- AlInY4Zn2 [R-3m]: DFT-PBEsol V/N 23.1 Å3/atom